{"compound": "ordered Sn₀.₀₆₂₅Ge₀.₀₆₂₅Si₀.₈₇₅", "space_group": "Amm2, orthorhombic", "method": "revPBE", "remark": "doubtful: it includes the strain energy of another functional's geometry", "excess enthalpy over a mechanical mixture of Pmm2 GeSi₇ and Pmm2 SnSi₇ [meV atom⁻¹]": 3.047}